{"formula": "(101̄0)-oriented Pb₃Se₂Te surface", "sg": "P3̄m1", "case": "11.4 Å thick film", "xc": "HSE12s", "computed band gap [eV]": 1.3}
{"formula": "RaTe", "sg": "Fm-3m", "case": "(001) surface, 10.7 Å film", "xc": "N12-SX", "computed band gap [eV]": 2.7}
{"formula": "(100)-oriented AgAlHg₂S₄ surface", "sg": "I4̄2m", "case": "14.4 Å thick film", "xc": "r²SCAN", "computed band gap [eV]": 1.3}
{"formula": "Cd4HgS3Se2", "sg": "R3m", "xc": "HSE", "computed band gap [eV]": 1.3}